| crystal | symmetry | system | method | remark | E_f [eV] |
|---|---|---|---|---|---|
| Zr4O | No. 221 | neutral Zr monovacancy (14-fold site), in the oxygen-rich limit, using a cell of 40 atoms | SCAN+rVV10 | doubtful: it includes the strain energy of another functional's geometry | 1.08 |
| Sr6IrPt | No. 163 | neutral Pt antisite on the Ir site, 32-atom cell, chemical potentials of the pure elements | r2SCAN | - | -1.50 |
| Pb7Se6Te | No. 166 | neutral Pb monovacancy (site 1 of 4), 42-atom cell, chemical potentials of the pure elements | optB88-vdW | doubtful: it includes the strain energy of another functional's geometry | 2.28 |
| AgRhGeS4 | Imma | neutral S-on-Ge antisite, 28-atom cell, from the pure elements | AM05 | doubtful: it includes the strain energy of another functional's geometry | 2.65 |
| Pt2GeSi | Pmc21 | neutral Pt vacancy (site 1 of 4), 32-atom cell, from the pure elements | rMS-RPBEl | doubtful: it includes the strain energy of another functional's geometry | 1.59 |
| TaMo2 | No. 123 | neutral Mo monovacancy (next to 8 Mo), in the tantalum-rich limit, using a cell of 24 atoms | r2SCAN | - | 4.27 |
| Zr4TiZn | No. 65 | neutral Ti antisite on the Zn site, 36-atom cell, chemical potentials of the pure elements | PBEsol | - | 0.66 |
| HfSnS2Te2 | P3m1 | neutral Sn-on-Hf antisite, 24-atom cell, from the pure elements | N12 | doubtful: it includes the strain energy of another functional's geometry | 2.88 |
| ordered GaP0.25As0.75 | No. 115 | neutral Ga antisite on the As site (site 2 of 2), 32-atom cell, chemical potentials of the pure elements | LDA | doubtful: it includes the strain energy of another functional's geometry | 1.71 |
| Hf2Nb2VC5 | No. 166 | neutral C monovacancy (next to 6 Hf), 40-atom cell, chemical potentials of the pure elements | PET-OMAD-S (machine-learned potential) | - | 1.71 |
| PtPdNi2Si2 | No. 99 | neutral Si antisite on the Pt site, 24-atom cell, chemical potentials of the pure elements | HSE06 | doubtful: it includes the strain energy of another functional's geometry | 3.19 |
| Sc8Si3Te4Se | No. 166 | neutral Sc monovacancy (next to 3 Si and 3 Te), 32-atom cell, chemical potentials of the pure elements | SevenNet-l3i5 (machine-learned potential) | - | 3.51 |
| HfTiMoCo | No. 216 | neutral Hf antisite on the Co site, 32-atom cell, chemical potentials of the pure elements | PET-OMat-S (machine-learned potential) | - | 1.37 |
| Ti6CuZn | No. 123 | neutral Ti monovacancy (next to 8 Ti and 4 Zn), 32-atom cell, chemical potentials of the pure elements | BEEF-vdW | doubtful: it includes the strain energy of another functional's geometry | 2.04 |
| Sc4BiS2 | P21/m | neutral Bi-on-Sc antisite (4-fold site), 28-atom cell, from the pure elements | r2SCAN | - | 3.48 |
| Ba3LaTi4O12 | No. 123 | neutral O monovacancy (site 1 of 3), 40-atom cell, chemical potentials of the pure elements | PBEsol | - | 5.74 |
| TiAl2 | P63/mmc | neutral Ti vacancy, 36-atom cell, Ti-rich | MS-PBEl | doubtful: it includes the strain energy of another functional's geometry | 3.05 |
| Hf5IrNi2 | No. 69 | neutral B interstitial, 32-atom cell, chemical potentials of the pure elements | r2SCAN | - | 0.09 |
| Au2Ni3Sn2 | No. 166 | neutral Ni monovacancy (14-fold site), 28-atom cell, chemical potentials of the pure elements | PET-OMat-S (machine-learned potential) | - | 0.18 |
| NbV4In | No. 216 | neutral Nb antisite on the In site, 24-atom cell, chemical potentials of the pure elements | HSE06 | doubtful: it includes the strain energy of another functional's geometry | -0.57 |
| PtAu3 | C2/m | neutral Au vacancy (site 2 of 3), 32-atom cell, Pt-rich | r²SCAN+SOC | doubtful: it includes the strain energy of another functional's geometry | 0.95 |
| In2Ga3AsSb4 | Imm2 | neutral In vacancy (next to 2 As and 2 Sb), 30-atom cell, from the pure elements | r²SCAN+D3(BJ) | - | 2.80 |
| Ge4SSe3 | Pm | neutral S vacancy (site 1 of 2), 32-atom cell, from the pure elements | HSE06 | doubtful: it includes the strain energy of another functional's geometry | 2.41 |
| Ba2Pt4NiGe3 | No. 115 | neutral Pt monovacancy (site 2 of 3), 30-atom cell, chemical potentials of the pure elements | optB88-vdW | doubtful: it includes the strain energy of another functional's geometry | 0.88 |